## monoclinic Na2CrZr2S6 (sodium chromium zirconium sulfide) (space group C2/m, No. 12)
r²SCAN results
magnetisation: 0.10 T
spin polarisation at Fermi level: -44 %

## tetragonal Ta3Fe5B2 (tantalum iron boride) (space group P4/mbm, No. 127)
r²SCAN results
magnetisation: 0.038 T
spin polarisation at Fermi level: 9 %

## NaAgInBr6 (space group P312)
r²SCAN+rVV10 results
magnetisation: 0.045 T
spin polarisation at Fermi level: -98 %

## Ag3F4 (space group I-42d)
r²SCAN results
magnetisation: 0.12 T

## monoclinic Cl4I2PaTl2 (space group C2/m, No. 12)
r²SCAN+rVV10 results
magnetisation: 0.036 T

## triclinic Hg2Co3O8 (mercury cobalt oxide) (space group P-1, No. 2)
r²SCAN+U results
magnetisation: 0.080 T

## tetragonal WMnIr6 intermetallic (space group P4/mmm, No. 123)
r²SCAN results
magnetisation: 0.36 T
spin polarisation at Fermi level: 32 %

## tetragonal CSb2Sc2Y2 (space group I4/mmm, No. 139)
r²SCAN results
magnetisation: 0.091 T
spin polarisation at Fermi level: -1 %

## monoclinic Ag2ReCl7 (silver rhenium chloride) (space group C2/c, No. 15)
r²SCAN+rVV10 results
magnetisation: 0.090 T
spin polarisation at Fermi level: 100 %

## Ti12Sb3Te (space group Pmmm)
r²SCAN results
magnetisation: 0.39 T
spin polarisation at Fermi level: -21 %

## triclinic ClCuF2 (space group P-1, No. 2)
r²SCAN+rVV10 results
magnetisation: 0.18 T

## tetragonal ScZrCu intermetallic (space group I4mm, No. 107)
r²SCAN results
magnetisation: 0.12 T
spin polarisation at Fermi level: -35 %